formula  space group  theory  result  observed
TiO2  Pmmm  r²SCAN  density 3.98 g cm⁻³; decomposition energy ΔE_d (compound minus competing phases) 66 meV/atom; E_coh per atom 6.72 eV per atom  TiO2 (phase not stated): cohesive energy 435 kcal/mol; TiO2 (tetragonal): density 4.26 g/cm³ (colourless tetragonal form)
ThYO3I  P4/nmm, No. 129  HSE06  calculated smallest direct gap 4.87 eV; calculated band gap with SOC 4.23 eV  -
AlAsS3  Cmc21, No. 36  rev-vdW-DF2  magnetic moment per atom 0.00 μ_B/atom  -
TiMn5Ca6O18  P21/c, No. 14  r2SCAN+U  modulus of elasticity in shear 114 GPa; Young's modulus 286 GPa  -